Simulation summary

Calculations on NbWMo (P3m1) (at 16 GPa) with DFT (LDA) yield a D(E) averaged from about 0.2 eV below to about 0.2 eV above EF of 0.468 states/eV per atom and a mean magnitude of the group velocity on the Fermi surface of 8.513 10⁵ m/s.
Calculations on La2Pd4In3Si (P-4m2) with r2SCAN+SOC (remark: doubtful) yield a D(E) averaged from about 0.2 eV below to about 0.2 eV above EF of 0.554 states/eV per atom.
With DFT-PBEsol, we obtain for TiIr (Pm-3m) (pressurized to 12 GPa) a D(E) averaged from about 0.2 eV below to about 0.2 eV above EF of 1.633 states/eV per atom.
Calculations on ZrMoNi2Si4 (P4mm) with DFT-PBEsol yield a D(E) averaged from about 0.2 eV below to about 0.2 eV above EF of 0.707 states/eV per atom.
With DFT (LDA), we obtain for WRu3CoSi5 (P4mm) ((001) in-plane biaxial strain of -1.2%) a D(E) averaged from about 0.2 eV below to about 0.2 eV above EF of 0.476 states/eV per atom.
Calculations on CrIrTe (Cmcm) (at 6 GPa) with rVV10 yield a D(E) averaged from about 0.2 eV below to about 0.2 eV above EF of 0.454 states/eV per atom.
With DFT-PBEsol, we obtain for ZrFeCoGa (F-43m) a D(E) averaged from about 0.2 eV below to about 0.2 eV above EF of 0.237 states/eV per atom, a mean magnitude of the group velocity on the Fermi surface of 2.466 10⁵ m/s, a GH of 97.30 GPa, a polycrystalline Young's modulus (Hill) of 249.7 GPa, a second-order elastic constant C11 of 316.8 GPa and a second-order elastic constant C12 of 129.7 GPa.
Calculations on PdNiGe2 (P21/m) (-1.2% uniaxial strain along [001]) with rev-vdW-DF2 yield a D(E) averaged from about 0.2 eV below to about 0.2 eV above EF of 0.348 states/eV per atom, a strain energy per atom of 0.759 meV per atom and a uniaxial tensile stress (negative in compression) of -1.104 GPa.
Calculations on Ti4O5 (I4/m) (uniaxial strain ∥ [001]: +3%) with DFT (r2SCAN) yield a D(E) averaged from about 0.2 eV below to about 0.2 eV above EF of 0.392 states/eV per atom, a strain energy per atom of 11.61 meV per atom and a uniaxial tensile stress (negative in compression) of 12.00 GPa.
With r2SCAN+rVV10, we obtain for VHf2SeS5 (Cm) (at 2 GPa) a D(E) averaged from about 0.2 eV below to about 0.2 eV above EF of 0.236 states/eV per atom, a spin polarization around the Fermi energy of 88.99 % and a largest single-site spin moment (m_max) of 1.206 μ_B.
Calculations on TaSn2S6 (R-3) (+1.5% shear strain between [11-20] and [0001]) with r2SCAN+rVV10 yield a D(E) averaged from about 0.2 eV below to about 0.2 eV above EF of 0.222 states/eV per atom, a strain energy per atom of 0.143 meV per atom and a shear stress component of 0.131 GPa.
Calculations on CsCl-type ScAs with WC yield a D(E) averaged from about 0.2 eV below to about 0.2 eV above EF of 0.872 states/eV per atom.